First-principles data

Compound, Case, Method, Remark, Result
"m-ZrO₂ (011) slab in vacuum (P21/c, 8 cation layers)", "substitutional NH on O sites, 1 per side per 38 Å² cell", one-shot HSE06 on r²SCAN+rVV10 orbitals and geometries, not checked against measurements; sensitive to the arrangement of H; the k-mesh can miss a band edge, "EA (bulk band edge, mean of both faces) 1.75 eV"
"free-standing HfO₂(111) (cubic P4̄3m parent phase, thickness of 8 cation layers)", "clean surface, symmetry-constrained", one-shot HSE06 on r²SCAN+rVV10 orbitals and geometries, not checked against measurements; keeps its phase only while its symmetry is held; the k-mesh can miss a band edge, "electron affinity Eea of the termination with the higher vacuum energy, using the bulk conduction band edge 2.31 eV; χ (bulk CBM, lower-E_vac side) 2.27 eV"
"slab model of the tetragonal Hf₀.₅Zr₀.₅O₂ (101) surface (P42/nmc, free-standing, 6 cation layers)", "Miller indices referred to a 3.6 × 3.6 × 5.2 Å cell, alternating Hf and Zr planes, clean surface", one-shot HSE06 on r²SCAN+rVV10 orbitals and geometries, not checked against measurements; the k-mesh can miss a band edge, "EA (bulk band edge, mean of both faces) 2.29 eV"